{"compound": "HfZrO4", "space_group": "Pc", "system": "La on Hf's site next to a vacancy of O, polar orthorhombic phase, Hf and Zr in alternate (001) planes, charge +1, on the O site with 2 Hf at 2.04 to 2.13 Å and 1 Zr at 2.17 Å", "method": "r²SCAN", "Bader charge on a single Zr atom at 3.9 Å from the defect centre [e]": 2.68, "average Bader charge of 3 O atoms 4.8 Å from the defect center [e]": -1.33, "Bader charge on a single Zr atom at 5.3 Å from the defect centre [e]": 2.67}
{"compound": "Mo₂C", "space_group": "No. 60", "system": "Zr diffusing by the vacancy mechanism, substituting for Mo, with an Mo vacancy partner, cell setting a < c < b", "method": "r²SCAN", "QTAIM charge of Zr in the ground-state configuration [e]": 1.64, "magnetic moment of Zr in the lowest-energy state [μ_B]": 0, "relaxation volume in the lowest-energy state [Å3]": 1.1, "d_min(Zr-C) in the lowest-energy configuration [Å]": 2.19}
{"compound": "WN", "space_group": "No. 221", "system": "Zr interstitial", "method": "r²SCAN", "partial charge on zirconium from Bader analysis [e]": 1.98, "Zr site moment, m(Zr) [μ_B]": 0, "V_rel [Å3]": 11.2, "shortest zirconium-nitrogen distance [Å]": 2.17}
{"compound": "hydroxylated (1̄11) surface of monoclinic ZrO₂ with 4.5 bridging OH groups per nm²", "system": "surface Zr atom (bonded to 6 O, and to N of the adsorbate; 1.4 Å below the adsorbate-free surface's top heavy atom) beside intact adsorbed Hf(NMe2)4, 0.75 nm⁻² coverage", "method": "r2SCAN on r2SCAN+rVV10 geometries", "remark": "a bond of the surface opens", "ground-state Bader charge of Zr [e]": 2.65, "Bader atomic charge q(Zr) in the core-hole final state, hole charge counted [e]": 2.67}